Computed values

We ran r²SCAN on an In atom (with a share of the trapped electrons; neighbours O at 2.10, 2.17, 2.38 and 2.42 Å; nearest metal In at 2.81 Å; 3.99 Å from the defect) at interstitial H (charge -1; as a hydroxyl; nearest metals Zn at 2.3 Å, Zn at 2.4 Å, Ga at 2.5 Å, In at 2.7 Å and In at 3.0 Å) in amorphous mixed oxide of indium, gallium and zinc in the atomic proportions 1:2:1 (remark: such values missed their lab check, which had only other elements; a learned potential made the glass; metals trap two of the electrons, and in HSE06 such forms are almost never as stable as charge +1) and found that its ¹¹⁵In nuclear quadrupole coupling constant (C_Q) is 314 MHz and its asymmetry η_Q of the quadrupole coupling tensor is 0.51.